Compound  Symmetry  Case  Functional  Remark  Result  lab value
MoSc2N4  P63/mmc  -  r2SCAN  -  formation enthalpy -1.11 eV per atom  -
IrBiKO6  P312  -  r2SCAN  -  bulk modulus B_0 47 GPa  -
Bi2Cr2Ca  P21/m  -  r2SCAN  -  cell volume per atom 23.9 A^3/atom  -
AlGa2Fe  P-421m  -  r2SCAN  -  volumetric mass density 5.98 g/cc; E_hull (compound itself excluded from the hull) -3 meV atom⁻¹; cohesive energy of the solid 3.63 eV per atom  -
HgPtCs2  P-3m1  (21-30) surface  r2SCAN  -  specific surface energy 0.22 J/m²  -
BiSn2Nb  Fmmm  -  r2SCAN+rVV10  -  cell volume per atom 26.5 A^3/atom  -
CdZnSnSb2Te  P3m1  -  r2SCAN+rVV10  -  formation enthalpy -0.18 eV per atom  -
InCuLa2  Fm-3m  (110) surface  PBEsol  -  work function Φ 3.08 eV  -
PaTh4Bi3O15  R3m  (10-14) surface  r2SCAN  -  specific surface energy 0.86 J/m²  -
cubic BN  -  -  HSEsol  -  magnetic moment 0.00 μ_B/atom  -
SrCO3  C2/c  (11-1) surface  r2SCAN  perhaps lowered by a distortion  specific surface energy 0.11 J/m²  -
Zn3Be3Se4S2  P1  -  r2SCAN  -  shear elastic modulus 43 GPa; Young's modulus of elasticity 108 GPa  -
Cu2NiGeAs3  Pc  spin polarization neglected  r2SCAN+rVV10  -  cell volume per atom 15.5 A^3/atom  -
MoTaHfSe6  P312  -  r2SCAN+rVV10  the magnetic order is undecided  magnetic moment 0.02 μ_B/atom  -
Co6Mg2C  Fm-3m  -  PBEsol  -  formation enthalpy 0.03 eV per atom  -
AlFe3Mn  P21/c  (22-1) surface  r2SCAN  -  work function Φ 4.51 eV  -
Ni3Mn  I4/mmm  -  r2SCAN  the magnetic order is undecided  largest atomic magnetic moment 3.51 μ_B; net magnetization 1.46 T; abs((N_↑ − N_↓)/(N_↑ + N_↓)) at E_F 65 %; energy of the lowest non-ferromagnetic order relative to the ferromagnetic state 1 meV per magnetic atom  Ni3Mn (Cu3Au type, ordered, Pm-3m): ordered moment 3.18 μB (for Mn, 298 K, neutron diffraction); Ni3Mn (L1_2, Pm-3m): saturation magnetisation 1 T
AgCaSe2  C2/m  -  r2SCAN  -  volumetric mass density 5.33 g/cc; E_hull (compound itself excluded from the hull) 102 meV atom⁻¹; cohesive energy of the solid 3.62 eV per atom  -
GeS3  P-3m1  -  r2SCAN+rVV10  -  cell volume per atom 21.6 A^3/atom  -
GaCoCr2  P2/m  -  r2SCAN  -  magnetic moment 0.10 μ_B/atom  -
YGeO3  P-31m  -  r2SCAN  -  computed VBM–CBM gap 3.65 eV  -
Ni14O13F2  R-3m  -  r2SCAN+U+rVV10  -  magnetic moment 0.00 μ_B/atom  -
ordered In0.5Ga0.5VO3  C2/m  -  r2SCAN+U  -  cell volume per atom 11.4 A^3/atom  -
CoSO3·5H2O  P1  -  r2SCAN+rVV10  -  volumetric mass density 2.34 g/cc; E_hull (compound itself excluded from the hull) 43 meV atom⁻¹; cohesive energy of the solid 3.82 eV per atom  -
Os2Ti2Cu3O12  Pn-3  -  r2SCAN+U  -  magnetic moment 0.16 μ_B/atom  -
Co2NiCuBe3  I4mm  double counting: fixed, bands: r2scan, kelvin: 600  r2SCAN+DMFT at 600 K with a fixed double counting, paramagnetic  -  E_g (DMFT, paramagnetic) 0.0 eV; largest long-lived local moment along one axis in paramagnetic DMFT 0.40 μ_B; largest instantaneous local magnetic moment along one axis from DMFT 1.41 μ_B  -
Ni4HfAs4  P21/m  -  r2SCAN+rVV10  -  magnetic moment 0.00 μ_B/atom  -
YMoO3  R3c  -  r2SCAN+U  -  computed lowest direct bandgap 3.66 eV  -
Fr3NiFe2O6  P-3  -  r2SCAN+U  -  largest atomic magnetic moment 3.63 μ_B; net magnetization 0.00 T; energy of the lowest non-ferromagnetic order relative to the ferromagnetic state -392 meV per magnetic atom  -
Ga5Ca4As  Pmc21  spin polarization neglected  r2SCAN  -  formation enthalpy -0.78 eV per atom  -
V2ZrO6  Cm  -  r2SCAN+U  -  magnetic moment 0.00 μ_B/atom  -
Ga2GeO5  P2/m  -  PET-MAD, harmonic, on a structure that the potential relaxed and DFT didn't  -  MLIP-predicted lowest ω_opt(Γ) (< 0 if imaginary) 75 cm^-1; ω_max(Γ) (MLIP, no LO-TO splitting) 822 cm^-1; lowest phonon frequency at cell-doubling wavevectors from a machine-learning potential (negative if imaginary) 44 cm^-1; largest imaginary phonon frequency from a machine-learning potential (given as negative, 0 if none) 0 cm^-1; upper limit of the phonon spectrum predicted by an ML potential 838 cm^-1; average phonon frequency from a machine-learning interatomic potential 409 cm^-1  -